Formula  Space group  System  Functional  Remark  Result  measured
InGa4N5  R3m  -  DFT-PBE  -  directionally averaged hole effective mass (harmonic mean) 0.344 m₀  -
marcasite-type As2Ru  Pnnm  +1% biaxial strain in the (001) plane  DFT-PBE  doubtful  directionally averaged hole effective mass (harmonic mean) 0.295 m₀  -
AgAsHgS3  Cc  -0.5% biaxial strain in the (001) plane  PBE+D3  -  directionally averaged hole effective mass (harmonic mean) 1.116 m₀  -
O4SiSn  P21/c  +2.4% biaxial strain in the (001) plane, other dimensions held  DFT-PBEsol  -  directionally averaged hole effective mass (harmonic mean) 1.484 m₀; elastic strain energy 15.91 meV per atom; avg. in-plane stress (+ = tension) 10.64 GPa  -
GaO3Sc  R32  -  DFT-PBEsol  -  directionally averaged hole effective mass (harmonic mean) 2.843 m₀; energy per atom referenced to the R3c atomic arrangement 14.16 meV per atom  -
Ge8SSe4Te3  Pm  +1.5% uniaxial strain along [010]  DFT (r2SCAN)  -  directionally averaged hole effective mass (harmonic mean) 0.268 m₀  -
MgCd2HgTe4  Cm  -  GLLB-SC  -  directionally averaged hole effective mass (harmonic mean) 0.232 m₀  -
wurtzite CdSe  P63mc  -  DFT (r2SCAN)  -  directionally averaged hole effective mass (harmonic mean) 0.273 m₀  hole mass 0.6 m_e
alpha-Br3CsSn  -  +1% biaxial strain in the (110) plane, other dimensions held  GLLB-SC  -  directionally averaged hole effective mass (harmonic mean) 0.097 m₀  -
Ge3N4  P31c  -1.5% uniaxial strain along [1-100]  DFT-PBEsol  doubtful  directionally averaged hole effective mass (harmonic mean) 1.374 m₀  -
GaO4P  I-4  -  DFT (LDA)  doubtful  directionally averaged hole effective mass (harmonic mean) 3.562 m₀  -
thortveitite (Sc2Si2O7)  C2/m  -  DFT-PBE  doubtful  directionally averaged hole effective mass (harmonic mean) 3.284 m₀  -